Simulation summary

We ran DFT-r2SCAN on Pd$_8$Mn [No. 12] and found that its bulk modulus B is 174 GPa.
When Ru$_8$CrV$_6$Ti [No. 221] is calculated with DFT-r2SCAN, the bulk modulus B is 243 GPa.
We ran DFT-r2SCAN on Rh$_2$FeSc [No. 225] and found that its bulk modulus B is 175 GPa.
When AlWO4 [P21/m] is calculated with r²SCAN+U, the bulk modulus B is 129 GPa.
When Sb$_2$O$_5$ [No. 15] is calculated with r²SCAN+rVV10, the bulk modulus B is 159 GPa.
We ran DFT-r2SCAN on NaSbF6 [P21/c] and found that its bulk modulus B is 8 GPa.
When RuCoLiO$_4$ [No. 91] is calculated with r²SCAN+U, the bulk modulus B is 133 GPa.
When Cs$_2$HgTe$_2$O$_6$ [No. 12] is calculated with DFT-r2SCAN, the bulk modulus B is 29 GPa.